{"compound": "fluorine incorporated in place of oxygen in an amorphous InGaZnO4 network quenched at 3 kelvin per picosecond", "system": "in place of an O atom that had three Ga nearest neighbors at 1.89, 1.89 and 1.92 Å", "method": "HISS", "remark": "a learned potential made the glass; not checked against measurements; one site in one model; includes a lasting rearrangement of the glass", "reaction energy for filling the oxygen vacancy with ½F2 (charge state 0 → +1, Fermi level at the CBM, negative if favorable) [eV]": -4.58, "reaction energy for filling the oxygen vacancy with ½F2 (charge state +2 → +1, Fermi level at the CBM, negative if favorable) [eV]": -3.68}